DFT results

With GGA-PBE, we obtain for Mn2Fe7Pt3Si8 in P4/mmm a density of 9.12 g/cm³, an energy above competing phases of 73 meV/atom, a cohesive energy of 5.21 eV/atom and a states at Fermi level of 0.20 per eV per atom.